DFT results

With r2SCAN, we obtain for Pt5PdZn4 (P4/mmm) a heat of formation of -0.51 eV atom⁻¹.